First-principles data

Crystal & Symmetry & Functional & Elastic Debye temperature θ_D [K] \\
\hline
MgGa & P-6m2, hexagonal & DFT-PBEsol & 248.9 \\
TiPdAu2 & Pmmn, orthorhombic & DFT-PBEsol & 284.7 \\
Sc2O2Se & P-3m1, trigonal & DFT-PBEsol & 545.3 \\
Mg2AsN3 & Cmc21, orthorhombic & PET-OMAD-S (machine-learned potential) & 607.4 \\
CsKSe & P4/nmm, tetragonal & DFT-PBEsol & 137.7 \\
Ga2Al2N3P & Cmm2, orthorhombic & PET-OMat-S (machine-learned potential) & 618.1 \\
Hf2CuIn & P4/mmm, tetragonal & DFT-PBEsol & 242.6 \\
In6AsSb5 & Pmm2 & DFT-PBEsol & 197.6 \\
YAl2ScO6 & P1 & DFT-PBEsol & 570.4 \\
CoAl5 & Pmmm, orthorhombic & DFT-PBEsol & 477.3 \\
SrZrPd2 & P4/mmm, tetragonal & DFT-PBEsol & 246.0 \\
Ti5AlMo3Ni3 & Cmm2, orthorhombic & MACE-MPA-0 (machine-learned potential) & 350.6 \\
Rb3ZnF6 & P-1, triclinic & DFT-r2SCAN & 143.9 \\
CaSnSeO6 & P312, trigonal & DFT-HSE06 & 488.9 \\
SrMg2As2 & C2/m, monoclinic & PET-OMAD-S (machine-learned potential) & 342.0 \\
ordered Na0.5Cs0.5LaTe2 & P2/m, monoclinic & B3LYP & 154.0 \\
AgPbCl3 & Pm, monoclinic & DFT-PBEsol & 99.30 \\
InAl2PAs2 & Immm, orthorhombic & DFT-PBEsol & 355.5 \\
Ga2AlNP2 & Imm2 & PET-OMAD-S+D3(BJ) (machine-learned potential) & 488.4 \\
Sn6SiC & P3m1, trigonal & optB88-vdW & 221.2 \\
RaAu2Br6 & Immm & DFT-PBEsol & 117.4 \\
AuAlSe2 & P42/m, tetragonal & DFT-PBEsol & 121.4 \\
NbCu2 & P6/mmm, hexagonal & DFT-PBEsol & 440.4 \\
NbCu & P63/mmc, hexagonal & DFT-HSE06 & 304.1 \\
ZrTiN2O & C2/m, monoclinic & MACE-MPA-0 (machine-learned potential) & 576.4 \\
Ga2Al3P2N3 & R3m & DFT-PBEsol & 546.1 \\
HfCdGa2 & P4/mmm, tetragonal & DFT-HSE06 & 288.7 \\
YCuP & P-6m2 & DFT-HSE06 & 464.1 \\
Ti2CuPb & P4/mmm, tetragonal & HSE12s & 323.4 \\
MoRu7 & Fmm2, orthorhombic & DFT-PBEsol & 568.4 \\
Ru2HfSi & P4/mmm & DFT-PBEsol & 435.4 \\
Ru2Ge & Immm, orthorhombic & PET-MAD-S 1.6 (machine-learned potential) & 371.4 \\